Crystal & System & Theory & Remark & Result \\
\hline
CF$_{3}$ adsorbed on the bare (111) facet of Rh & intact molecule, surface coverage 1.01 nm^-2 & vdW-DF2 & the same calculation in r2SCAN+rVV10 missed its lab check & adsorption energy (negative if bound) -2.07 eV \\
ZnEt2 adsorbed on fluorinated monoclinic HfO2(-111), with 18.3 F per nm² & intact molecule, surface coverage 0.76 nm^-2 & rev-vdW-DF2//r2SCAN+rVV10 & not checked against measurements; the surface is metastable, as it has a lower form; a bond of the surface opens & adsorption energy (negative if bound) -0.43 eV \\
RuCp2 adsorbed on amorphous SiO2 with 4.1 Si-CH3 per nm² & intact molecule, surface coverage 0.69 nm^-2 & ωB97M-V//r2SCAN+rVV10 & not checked against measurements; one small patch, and a learned potential made the glass & adsorption energy (negative if bound) -0.60 eV \\
H$_{2}$O on the InP(100) 2×2 reconstruction, P-dimer terminated, one H per dimer & intact molecule, surface coverage 0.72 nm^-2 & RPBE-D3//r2SCAN+rVV10 & not checked against measurements & adsorption energy (negative if bound) -0.35 eV \\
Hf(NMe2)4 adsorbed on β-Si3N4(0001) with 6.0 F and 6.0 NH per nm² & coverage 0.67 per nm², intact & RPBE-D3//r2SCAN+rVV10 & not checked against measurements & adsorption energy (negative if bound) -0.62 eV \\
TiCl4 adsorbed on hydroxylated bixbyite Y2O3(111), with 3.1 bridging OH per nm² & coverage 0.52 per nm², intact & r2SCAN+rVV10 & not checked against measurements; at best metastable, as a reacted form is lower in r2SCAN+rVV10 & adsorption energy (negative if bound) -3.33 eV \\
CH3Cl adsorbed on Si-terminated ZrSi2(021) (axes c < a < b) & - & r2SCAN+rVV10//rev-vdW-DF2 & the same calculation in rev-vdW-DF2 missed its lab check & adsorption energy E$_{ads}$ (negative = bound) -0.48 eV; reaction energy to form it from the gases CH$_{4}$, HCl and H$_{2}$ 0.46 eV \\
SiMe3Cl adsorbed on hydroxylated wurtzite ZnO(10-10), with 3.0 terminal OH, 3.0 bridging OH and 3.0 H2O per nm² & intact molecule, surface coverage 0.75 nm^-2 & ωB97M-V//r2SCAN+rVV10 & not checked against measurements; at best metastable, as a reacted form is lower in r2SCAN+rVV10 & adsorption energy (negative if bound) -0.55 eV \\